DFT results

| crystal | symmetry | case | functional | result |
|---|---|---|---|---|
| ScPt2Ag | I4/mmm | Cd substituting for Ag, 1 in 8 | DFT (r2SCAN) | substitution energy E_sub -0.4 eV |
| (110)-oriented KBaSb surface | F4̄3m | thickness t = 8.6 Å | DFT (PBEsol) | electron affinity (EA) 2.4 eV |